First-principles data

## alpha-MoTe$_2$, substitutional Sr on the Mo site
HSE results
remark: this charge state isn't settled
distance from the Sr atom to its nearest neighbour, Te (charge +1): 2.99 Å
displacement of the Sr atom from the lattice site (charge +1): 0.05 Å
distance from the Sr atom to its nearest neighbour, Te (charge 0): 2.99 Å
displacement of the Sr atom from the lattice site (charge 0): 0.03 Å
distance from the Sr atom to its nearest neighbour, Te (charge -1): 3.01 Å
displacement of the Sr atom from the lattice site (charge -1): 0.04 Å